Simulation summary

reaction SiCl2SiCl3* → SiCl3* + SiCl2* on Si-terminated C54-TiSi2(111) precovered with 8.8 Si per nm², 1.36 nm² cell by rev-vdW-DF2 (remark: the barrier may be too high, as the path starts above the reactants' lowest state) => breaking Si–Si bond length in the transition state 2.73 Å, ν_imag of the transition state (magnitude, slab frozen) 57 1/cm, net adsorbate charge at the transition state from Bader analysis -0.30 e, E_ZPE(TS) − E_ZPE(IS) -0.05 eV
surface reaction SiH3SiHSiH3(ad) → SiH3SiH(ad) + SiH3(ad) on Si-terminated MoSi2(10-11) (hexagonal phase) by rev-vdW-DF2 (remark: a lower path, on which other bonds change too, may exist; the barrier may be far too high, as the path may not begin at the reactant's lowest pose) => breaking Si–Si bond length in the transition state 2.72 Å, ν_imag of the transition state (magnitude, slab frozen) 86 1/cm, net adsorbate charge at the transition state from Bader analysis 0.02 e, E_ZPE(TS) − E_ZPE(IS) 0.01 eV